DFT results

bixbyite In2O3 (Ia-3), P on O's site, net spin 1 μB at charge +4 and 0 μB at charge +3 by HISS (remark: it has rearranged away from the named sites; one charge is never the lowest (negative U); such values missed their lab check) -> vertical photoluminescence energy for electron capture at charge +4 0.62 eV, vertical absorption energy for exciting an electron from the defect at charge +3 to the conduction band 2.90 eV
the second transition state in the aqueous cleavage of the Si-O bond of Si(OH)3-OSiH3 (a cluster model of SiO2) by HF with H3O⁺, 3 further explicit waters, etchant at 1 mol/L, its parts already together, associative path; at this point: H transfer by B3LYP-D4/C-PCM -> interatomic distance r(Si-O) for the bond to the departing group 1.827 Å, imaginary frequency (absolute value) 512 cm^-1
SiO2(101) (α-cristobalite, 4.9 single silanols/nm²), band of the O-H stretch of weakly hydrogen-bonded OH bonded to Si (2 modes per cell) at the reacting site before the step O-H* + SiPh(OMe)3 → O-SiPh(OMe)2* + MeOH, 1.6 nm² per periodic cell by DFT-PBEsol (remark: such values missed their lab check in r2SCAN+rVV10) -> harmonic freq. (intensity-weighted avg.) 3492 cm^-1
wurtzite-structure Al0.75Sc0.25N with 16.7% of its cation sites occupied by La, (0001) film, -2% biaxial strain, one Al28Sc12La8N48 SQS by DFT (r2SCAN) (remark: not checked against measurements) -> longitudinal wave velocity along the c axis at constant electric displacement 7.85 km s⁻¹
clean Y2O3(111) surface of the bixbyite phase, reaction Y* + Ga(CH3)3(g) → [1 Ga in Y's place]* + Y(CH3)3(g) at a top Y atom (originally bonded to 5 O), 1.94 nm² slab cell by rev-vdW-DF2//r²SCAN+rVV10 (remark: not checked against measurements) -> reaction energy of the conversion 5.62 eV
amorphous In-Ga-O with In:Ga = 1:5, Ga atom (bonded to 4 O; 3.59 Å from the defect) at an O vacancy holding two H (charge 0; as two H on metals; the missing O was bonded to 3 Ga; nearest metals Ga at 2.0 Å, Ga at 2.0 Å, Ga at 2.5 Å, Ga at 3.2 Å and Ga at 3.6 Å) by DFT (r2SCAN) (remark: such values missed their lab check; a learned potential made the glass) -> C_Q(⁷¹Ga) 22.7 MHz, asymmetry parameter of the nuclear quadrupole interaction 0.83
pristine TiN(100), MoCl5 adsorbed on a full inhibitor layer of 1,2,4-triazole (bound by triazole → C2H2N3* + ½ H2; 5.6 per nm²), in-plane cell area 1.78 nm² by r²SCAN+rVV10 -> shortest molybdenum–nitrogen distance, from the molecule to an inhibitor 2.28 Å, z-position of the precursor Mo relative to the top heavy atom of the undisturbed layer 2.2 Å, net Bader charge on the adsorbed molecule -0.05 e
Hg + Hg system (two neutral atoms in free space), pair energy minus the sum of the isolated-atom energies, lowest state found by scalar-relativistic ωB97M-V (remark: not checked against measurements) -> energy relative to the separated atoms at R = 0.45 Å 8308.1 eV, energy relative to the separated atoms at R = 0.5 Å 5783.3 eV, energy relative to the separated atoms at R = 0.6 Å 3046.5 eV, energy relative to the separated atoms at R = 0.7 Å 1726.2 eV, energy relative to the separated atoms at R = 0.8 Å 1021.1 eV, energy relative to the separated atoms at R = 0.9 Å 626.2 eV
neutral F atom interacting with a neutral Co atom in vacuum, pair energy minus the sum of the isolated-atom energies, lowest state found by scalar-relativistic Hartree-Fock (remark: not checked against measurements) -> energy relative to the separated atoms at R = 0.4 Å 954.0 eV, energy relative to the separated atoms at R = 0.45 Å 660.4 eV, energy relative to the separated atoms at R = 0.5 Å 465.9 eV, energy relative to the separated atoms at R = 0.6 Å 247.7 eV, energy relative to the separated atoms at R = 0.7 Å 143.4 eV, energy relative to the separated atoms at R = 0.8 Å 87.67 eV
gas-phase reaction Al(C2H5)2(dmap) → Al(CH3N(CH3)CHCH(CH3)O)(C2H5) + C2H6, dmap: 1-dimethylamino-2-propoxide by optB88-vdW//PBE0-D3(BJ) (remark: not checked against measurements) -> enthalpy of reaction at 298 K 148.5 kJ/mol
polar orthorhombic (Pca21) Hf0.5Zr0.5O2 with Ti on 6.25% of the cation sites, (111) film at -2% biaxial strain, one quasi-random Hf15Zr15Ti2O64 cell by r²SCAN+rVV10 -> effective coordination number of titanium 6.2, average first-shell bond length of Ti 2.018 Å, effective coordination number of hafnium 6.8, average first-shell bond length of Hf 2.116 Å, effective coordination number of zirconium 6.8, average first-shell bond length of Zr 2.128 Å
splitting of the germanium model compound GeH2(OH)-GeH3 at the Ge-Ge bond by the HF2⁻ anion in water, direct reaction in 1 M etchant without forming an adduct, 3 extra explicit solvent waters by LC-ωPBE-D3(BJ)/SMD//B3LYP-D4 (remark: this method missed its lab check) -> relative Gibbs energy of the pre-reactive complex (25 °C, separated reactants as zero) 25.0 kJ/mol, relative Gibbs energy ΔG of the intermediate (bond cleaved, incoming group bound to the central atom, 25 °C, separated reactants as zero) 136.7 kJ/mol, Gibbs free energy of the second transition state (H transfer) relative to the separated reactants at 25 °C 135.8 kJ/mol, Gibbs free energy change from the separated reactants to the product complex at 25 °C 9.8 kJ/mol